{"formula": "tetragonal SrOsPH", "sg": "P4/nmm", "xc": "r2SCAN+rVV10", "cell volume per atom [Å^3/atom]": 17}
{"formula": "monoclinic RbAcSiSe4", "sg": "P21/m", "xc": "r2SCAN+rVV10", "magnetic moment [μB/atom]": 0.0}
{"formula": "rhombohedral Nb2In7C", "sg": "R3m", "xc": "r²SCAN", "theoretical energy band gap [eV]": 0.0}
{"formula": "monoclinic Ba3CaMoO7", "sg": "P21", "xc": "r²SCAN", "formation enthalpy [eV/atom]": -2.8}